Computed values

HSE predicts that TaMo3Ge7Si [Pm] has an average DOS within approximately ±0.4 eV of the Fermi level of 0.170 states/eV per atom.
rVV10 gives TiPt3Se8 [P-3m1] an average DOS within approximately ±0.4 eV of the Fermi level of 0.352 states/eV per atom.
HSE gives Zr6TiBi2 [P-62m] an average DOS within approximately ±0.4 eV of the Fermi level of 0.545 states/eV per atom, a Hill-averaged shear modulus G_H of 46.78 GPa, an E_Hill of 121.3 GPa, an elastic constant C11 of 167.4 GPa, an elastic constant C12 of 82.01 GPa and an elastic constant C13 of 77.36 GPa.
HSE12 gives neutral Cu on the Zr site (Cu(Zr)) in ZrCuGaGe [P4/nmm] (32-site supercell) an average DOS within approximately ±0.4 eV of the Fermi level of 0.356 states/eV per atom.
LAK gives As substituting for P in Nb2CP [P63/mmc] (12.5% As) an average DOS within approximately ±0.4 eV of the Fermi level of 0.322 states/eV per atom.
N12 predicts that Ti6GeSi2 [P31m] has an average DOS within approximately ±0.4 eV of the Fermi level of 0.807 states/eV per atom.
r²SCAN predicts that Cd substituting for Ca in Sr3Ca2Al5Sn [P-6m2] (25% Cd) has an average DOS within approximately ±0.4 eV of the Fermi level of 0.413 states/eV per atom.
r²SCAN-L predicts that Ta-site Pb (Pb(Ta)) in TaMo6 [R-3] (sublattice concentration 1/5) has an average DOS within approximately ±0.4 eV of the Fermi level of 0.604 states/eV per atom.
BEEF-vdW predicts that Sn substituting for Nb (next to 1 C and 5 N) in Ti5Nb3C2N6 [Pm] (1 in 6) has an average DOS within approximately ±0.4 eV of the Fermi level of 0.435 states/eV per atom.
GGA-PBEsol gives a neutral missing Ni atom (V(Ni)) in Sc2RuNi [Fm-3m] (32-site supercell) an average DOS within approximately ±0.4 eV of the Fermi level of 0.479 states/eV per atom.
HSE predicts that D03 Fe3Ga (remark: doubtful: the average over energy may be far from the value at the Fermi level itself, and can even change the other way) has an average DOS within approximately ±0.4 eV of the Fermi level of 0.425 states/eV per atom and a spin polarization near the Fermi level of -48.77 %.
rVV10 predicts that Pt3PdSe8 [R-3m] has an average DOS within approximately ±0.4 eV of the Fermi level of 0.227 states/eV per atom, a Hill-averaged shear modulus G_H of 14.65 GPa, an E_Hill of 39.54 GPa, an elastic constant C11 of 117.5 GPa, an elastic constant C12 of 45.69 GPa and an elastic constant C13 of 19.97 GPa.
GGA-PBEsol predicts that a neutral missing Zn atom (V(Zn)) in Pt2CuZn [R-3m] (36-site supercell) (remark: doubtful: it relaxed to a cell whose proportions differ from the given one's by over 8%) has an average DOS within approximately ±0.4 eV of the Fermi level of 0.469 states/eV per atom.
mBEEF gives Cu4Al3 [R-3] an average DOS within approximately ±0.4 eV of the Fermi level of 0.189 states/eV per atom.
r²SCAN+D3(BJ)-ATM gives Cu-site Ag (Ag(Cu)) (site 1 of 2) in Cu3AsS3Se [Cm] (sublattice concentration 1/12) an average DOS within approximately ±0.4 eV of the Fermi level of 0.199 states/eV per atom.
LDA predicts that Ga-site Li (Li(Ga)) in IrPdCuGa [F-43m] (sublattice concentration 1/8) has an average DOS within approximately ±0.4 eV of the Fermi level of 0.569 states/eV per atom.